Compound; Space group; Method; net spin moment [μB per atom]
ClN3Na2; R-3m; r2SCAN meta-GGA; 0.00